Computed values

Compound & Symmetry & Functional & Result \\
\hline
trigonal GaITe & P3m1 & r²SCAN+rVV10 & m$_{h}$* along the heaviest direction 2.65 m0; energy separation between the highest and second-highest valence bands at the VBM k-point 0.00 eV; closest approach in energy of the next band to the lowest conduction band in the vicinity of the CBM 2.82 eV; minimum splitting between the top two valence bands near the VBM 0.00 eV \\
trigonal C$_{6}$Cs$_{4}$K$_{2}$Pd$_{3}$ & P31m & HSE06 & calculated energy gap 2.50 eV \\